Simulation summary

formula & system & method & remark & κ$_{lat}$(300 K) at a defect concentration of 1×10²¹ cm⁻³ [W/m·K] \\
\hline
4H-SiC & K-for-Si substitution, 4H structure, k site of the Si sublattice, defect charge +1, 2 unpaired spins, scattering by free electrons and holes omitted, mean over crystal directions & HSE06 (partly with r2SCAN force constants) + T-matrix and Boltzmann transport & the same calculation in r2SCAN missed its lab check on dopants that give free carriers; the defect's scattering is probably a little low; leaves out scattering by the defect's spin or reorientation; rough, as it's largely extrapolated to long waves; from a small supercell, whose images affect the defect strongly & 58.7 \\